compound & space group & theory & density of states within about 0.2 eV of the Fermi energy [states/eV per atom] & spin polarization near EF [%] & maximum atom-resolved spin moment [μ_B] \\
\hline
Ru6CoNi3 & P4mm & r2SCAN & 1.192 & -8.42 & 1.460 \\